[HSE06] Au1 Bi6 Pd3 Sb2 (R-3, No. 148), (0001) face, 7.9 Å thick film (remark: doubtful: it includes the strain energy of another functional's geometry): specific surface energy = 0.34 J m⁻²
[vdW-DF2] Sn2Se3 (R-3c), (10-11) surface, 8.7 Å film: specific surface energy = 0.27 J m⁻²
[r2SCAN] Ir1 Sr1 Zn2 (R-3m, No. 166), (10-10) face, 9.9 Å thick film: specific surface energy = 1.27 J m⁻²
[HSE06] Ge3 Rh1 Sr1 (I4mm, No. 107), (100) face, 6.6 Å thick film (remark: doubtful: it includes the strain energy of another functional's geometry): specific surface energy = 0.90 J m⁻²
[PBEsol] Mn2TiSe4 (Cm), (010) surface, 3.5 Å film: specific surface energy = 0.39 J m⁻²
[HISS] Ir5 Rh4 (Immm, No. 71), (010) face, 8.1 Å thick film (remark: doubtful: it includes the strain energy of another functional's geometry): specific surface energy = 3.25 J m⁻²
[r²SCAN+rVV10] Al2 Ni1 Sr1 (R3m, No. 160), (11-20) face, 6.3 Å thick film: specific surface energy = 1.18 J m⁻²
[PBEsol] Ba1 In1 Rh2 (P63/mmc, No. 194), (10-10) face, 4.0 Å thick film: specific surface energy = 1.24 J m⁻²